According to hybrid DFT (HSE06), Cu3AuS2 (R-3m) has a calculated electronic band gap of 2.79 eV.
According to DFT (r2SCAN), Cs2LiGe3Sb (P2_13) has a shear modulus of elasticity of 11 GPa and an elastic modulus of 26 GPa.
According to r²SCAN+rVV10, Ti5Re3Cd2 (P4mm) has an atomic volume of 16.5 Å³ per atom.
According to DFT (r2SCAN), Cs4Li4Cu2Ga2Se5S3 (C2) has a clamped-ion permittivity ε∞ computed with the r2SCAN functional of 4.63.
According to r²SCAN+rVV10, CuMgZnTe3 (P-1) has a formation energy from the elements of -0.44 eV/atom.
According to DFT (r2SCAN), Zr6AlGe (Fm-3m) has a mean energy for a set of vacant lattice sites of 1.61 eV.
At the r²SCAN+D4 level, the U2GeSe (001) surface (C2/c) shows an E_surf of 0.99 J m-2.
At the DFT (r2SCAN) level, Zr4Zn2O (C2/m) shows a formation energy from the elements of -1.02 eV/atom.